Simulation summary

Within PBEsol on HSE06 geometries, the complex formed by a fluorine dopant on an oxygen site and a titanium dopant on a hafnium site in ordered Hf0.5Zr0.5O2 (No. 7) (polar orthorhombic phase, Hf and Zr in alternate (001) planes, charge 0, spin 1/2, on the O site with 2 Hf and 1 Zr at a mean 2.11 Å, about C1 symmetry, nucleus: Hf with 7 O at 2.02 to 2.29 Å, 3.72 Å from the atom with the most spin) (remark: hardly checked against measurements for such a metal; the isotropic part lacks core polarization) is found to have an isotropic ¹⁷⁷Hf hyperfine coupling a of -1.20 MHz and an axial ¹⁷⁷Hf hyperfine coupling b (A∥ = a + 2b) of -0.17 MHz.
Within PBEsol on HSE06 geometries, the complex formed by a fluorine dopant on an oxygen site and a titanium dopant on a hafnium site in hafnia (No. 29) (charge -1, spin 1, on the O site with 3 Hf at a mean 2.10 Å, about C1 symmetry, nucleus: Hf with 7 O at 2.06 to 2.22 Å, 3.37 Å from the atom with the most spin) (remark: hardly checked against measurements for such a metal; the electron may be partly the host's own; the isotropic part lacks core polarization) is found to have an isotropic ¹⁷⁷Hf hyperfine coupling a of 6.43 MHz and an axial ¹⁷⁷Hf hyperfine coupling b (A∥ = a + 2b) of -0.29 MHz.